Q: What does MACE-MPA-0 (machine-learned potential) give for CdMgSi₄Y₆ (space group P4/mmm, No. 123)?
A: The cell volume per atom is 23 A^3/atom.

Q: What does HSE06+BSE give for K2AuLiTe2 (space group C2/m)?
A: The binding energy E_b of the lowest-energy direct exciton is 0.659 eV.

Q: What does DFT (r2SCAN) give for CdHg₂MgSe₄ (space group Pmm2, No. 25)?
A: The compression modulus is 50 GPa.

Q: What does rev-vdW-DF2 give for Cl₂HK (space group I4/mcm, No. 140)?
A: The calculated E_g is 5.5 eV.

Task: estimate the SevenNet-l3i5 (machine-learned potential) result for Nb₆PbS₁₆ (space group Amm2, No. 38).
Answer: cell volume per atom 23 A^3/atom

Task: estimate the rVV10 result for C₇H₇IO₄ (space group P1̄, No. 2).
Answer: cell volume per atom 11 A^3/atom

Q: What does SevenNet-0 (machine-learned potential) give for SrScAg2Ga2 (space group P-3m1) (+0.75% uniaxial strain along [0001])?
A: The strain energy per atom is 0.175 meV per atom and the uniaxial stress (tension positive) is 0.321 GPa.

Q: What does PBEsol+SOC give for D03-ordered AlFe₃ (-3.6% [111] uniaxial strain)?
A: The calculated E_g is 0.0 eV.
In experiments on unstrained AlFe3 (Fm-3m), the band gap is 0 eV (metallic, no gap).